## HfRhGa(10-10) surface in P-62m, 18.8 Å film
PBE results
specific surface energy: 1.95 J m⁻²

## TiTaSi4 in C2, W substituting for Ta, 1 in 5
PBEsol results
density of electronic states g(E) within roughly 0.4 eV on either side of the Fermi level: 0.423 states/eV per atom